Computed values

InGaZnO<sub>4</sub> (amorphous, low density, 5.24 g/cm³), O atom (bonded to 1 Ga and 2 Zn; 3.24 Å from the defect) at an O vacancy holding one H (charge -1; as H on metal; the missing O was bonded to 1 In, 2 Ga and 1 Zn; nearest metals Zn at 1.6 Å, In at 2.0 Å, Ga at 2.3 Å, In at 3.2 Å and Ga at 3.4 Å); LAK on r2SCAN geometries (remark: such values missed their lab check; a learned potential made the glass; it may ionize in a larger cell; metals trap two of the electrons, and in HSE06 such forms are almost never as stable as charge +1); nuclear quadrupole coupling constant C_Q of ¹⁷O: 3.63 MHz